WC run on 4H-Ge (space group P6₃/mmc, no. 194), initially P63/mmc (remark: doubtful: it includes the strain energy of another functional's geometry) finished: energy relative to the lonsdaleite structure = -7.58 meV/atom